DFT results

Calculations on substitutional Ga on the Pd site in amorphous Pd80Si20 (mean over sites) with r2SCAN meta-GGA (remark: this method missed its lab check; a learned potential made the glass; some hops end in hardly any well; only 1 site gave a value; sites were chosen for an easy hop of the host's atom) yield an Ea(vacancy hop) − Ea(Pd self-hop), from barrier difference minus vacancy binding of -0.08 eV.